First-principles data

- AgIn8 in I4/mmm, (100) surface, 9.8 Å film: r2SCAN meta-GGA average nearest-neighbor distance 3.060 Å, distance between the top and bottom atomic planes of the slab 8.041 Å, minimum atomic pair distance r_min 2.996 Å
- ZrTiTe3 (010) surface in P21/m, 7.6 Å thick film: r2SCAN meta-GGA average nearest-neighbor distance 2.712 Å, distance between the top and bottom atomic planes of the slab 6.777 Å, minimum atomic pair distance r_min 2.578 Å
- TiNbSi4 (001) surface in C2/m, 14.3 Å thick film: r2SCAN meta-GGA average nearest-neighbor distance 2.477 Å, distance between the top and bottom atomic planes of the slab 12.80 Å, minimum atomic pair distance r_min 2.337 Å
- ScNi2Sb (110) surface in Fm-3m, 4.4 Å thick film: DFT (PBEsol) average nearest-neighbor distance 2.527 Å, distance between the top and bottom atomic planes of the slab 2.515 Å, minimum atomic pair distance r_min 2.499 Å
- BaCuZn2 in R3m, (11-20) surface, 6.5 Å film: r2SCAN meta-GGA average nearest-neighbor distance 2.626 Å, distance between the top and bottom atomic planes of the slab 5.639 Å, minimum atomic pair distance r_min 2.419 Å
- V2Ni13 (001) surface in P-1, 12.3 Å thick film: r2SCAN meta-GGA average nearest-neighbor distance 2.405 Å, distance between the top and bottom atomic planes of the slab 10.97 Å, minimum atomic pair distance r_min 2.358 Å
- CuAl11 (100) surface in C2/m, 14.5 Å thick film: r2SCAN meta-GGA average nearest-neighbor distance 2.699 Å, distance between the top and bottom atomic planes of the slab 13.23 Å, minimum atomic pair distance r_min 2.566 Å
- Li2NiO3 in C2/m, (010) surface, 8.4 Å film: DFT (PBEsol) average nearest-neighbor distance 1.877 Å, distance between the top and bottom atomic planes of the slab 7.303 Å, minimum atomic pair distance r_min 1.726 Å
- Hf2AsP in R-3m, (10-10) surface, 4.3 Å film: DFT (PBEsol) average nearest-neighbor distance 2.617 Å, distance between the top and bottom atomic planes of the slab 3.374 Å, minimum atomic pair distance r_min 2.535 Å
- CoPt4Ni4 (100) surface in I4/mmm, 7.9 Å thick film: r2SCAN meta-GGA average nearest-neighbor distance 2.522 Å, distance between the top and bottom atomic planes of the slab 6.583 Å, minimum atomic pair distance r_min 2.368 Å
- MnCoTe2 in P-4m2, freestanding sheet, 3-layer slab: rVV10 average nearest-neighbor distance 2.585 Å, thickness excluding van der Waals radii 16.38 Å, mean interlayer distance 6.417 Å
- Zr3NbPd2, (110)-oriented slab, ~10 Å thick ({110} of the parent cubic lattice), outermost Pd replaced by Cu: DFT (PBEsol) average nearest-neighbor distance 2.714 Å, thickness excluding van der Waals radii 7.222 Å, substituent–host nearest-neighbor distance in the film 2.704 Å
- In2GaSb3 (001) surface in C2/m, 16.8 Å thick film: DFT (PBEsol) average nearest-neighbor distance 2.871 Å, distance between the top and bottom atomic planes of the slab 14.54 Å, minimum atomic pair distance r_min 2.770 Å
- RuCuO4, (010) film, about 9 Å thick ({100} on the underlying tetragonal axes), with N for the outermost O: DFT (PBEsol) average nearest-neighbor distance 1.812 Å, thickness excluding van der Waals radii 8.765 Å, substituent–host nearest-neighbor distance in the film 1.689 Å
- SnHg3Se4 (100) surface in I-42m, 12.5 Å thick film: r2SCAN meta-GGA average nearest-neighbor distance 2.563 Å, distance between the top and bottom atomic planes of the slab 11.85 Å, minimum atomic pair distance r_min 2.463 Å
- ScNbC2 (11-20) surface in P63/mmc, 6.4 Å thick film: r2SCAN meta-GGA average nearest-neighbor distance 2.008 Å, distance between the top and bottom atomic planes of the slab 4.904 Å, minimum atomic pair distance r_min 1.585 Å